Calculated properties

1. (100)-oriented silicon (2×1 surface, 1 NH$_2$ + 1 H on each dimer, all NH$_2$ on one side of the dimer row), etch step (*Si)2(*SiH)Si(NH2) + HF(g) + H2O(g) → (*Si)(*SiH)SiF(NH2) + *SiH + H2O(g) (HF breaking the Si-Si back bond, with H2O as the proton's relay), 1.18 nm² surface cell: r2SCAN+rVV10 change in the cell's outward dipole (at the transition state, from the surface before the step) -0.16 e Å, Hirshfeld charge of the reacting F atom (at the transition state) -0.30 e, Hirshfeld charge of the reacting O atom (at the transition state) -0.23 e, change in the cell's outward dipole (after the step, with any gaseous product gone, from the surface before the step) 0.00 e Å
2. amorphous SiO2 with 4.1 F per nm², etch step (*O)2SiF2 + CH3F(g) → (*O)SiF3 + *OCH3 (CH3F breaking the Si-O back bond), at the Si that starts bonded to F at 1.56, F at 1.58, O at 1.60 and O at 1.61 Å, whose 1.61 Å bond breaks, 1.45 nm² cell: r2SCAN+rVV10 (remark: one patch of a glass that a learned potential made; one site of one small amorphous model; the surface is metastable, as it has a lower form) change in the cell's outward dipole (at the transition state, from the surface before the step) 0.26 e Å, change in the cell's outward dipole (with the products adsorbed, from the surface before the step) 0.04 e Å